C on O's site with added H near the interface of amorphous Al2O3 on β-Ga2O3(-201) (β-Ga2O3, d = 3.4 Å from interface 1) was studied in HSE (remark: one site in one model; not checked against measurements), where its binding energy (positive if bound) relative to interstitial H 4.3 Å into the β-Ga2O3 (Fermi level at the CBM of β-Ga2O3) equals 2.80 eV.